According to HSE, the Ti–F complex (Ti_Hf–F_i) in baddeleyite-type hafnium oxide (lowest-energy configuration for each charge state) (remark: the pair may not be bound; the supercell may bias an open shell's anisotropy; not checked against measurements) has a transition level above the valence band top at a hydrostatic volume change of -1.5% (-2/-3) of 5.536 eV, a transition level above the valence band top at a hydrostatic volume change of +1.5% (-2/-3) of 5.333 eV, a transition level above the valence band top at -2% biaxial strain in the (001) plane (-2/-3) of 5.595 eV, a transition level above the valence band top at -1% strain under uniaxial stress along [100] (-2/-3) of 5.502 eV and a transition level above the valence band top at +1% strain under uniaxial stress along [100] (-2/-3) of 5.348 eV.

According to HSE, the B–Ga complex (B_Si–Ga_Si) in silicon (lowest-energy configuration for each charge state) (remark: the pair may not be bound) has a transition level above the valence band top at a hydrostatic volume change of -1.5% (-1/-2) of 0.415 eV, a transition level above the valence band top at a hydrostatic volume change of +1.5% (-1/-2) of 0.443 eV, a transition level above the valence band top at -2% biaxial strain in the (001) plane in the most favourable orientation (-1/-2) of 0.351 eV, a transition level above the valence band top at +2% biaxial strain in the (001) plane in the most favourable orientation (-1/-2) of 0.312 eV, a transition level above the valence band top at -1% strain under uniaxial stress along [110] in the most favourable orientation (-1/-2) of 0.373 eV and a transition level above the valence band top at +1% strain under uniaxial stress along [110] in the most favourable orientation (-1/-2) of 0.409 eV.